Calculated properties

LaZnAl in P6_3mc, #186, +2.25% shear strain between [11-20] and [1-100] / r2SCAN / mean distance to the nearest neighbour: 2.826 Å / shortest distance from Zn to its first shell of neighbours: 2.677 Å / longest distance from Zn to its first shell of neighbours: 2.742 Å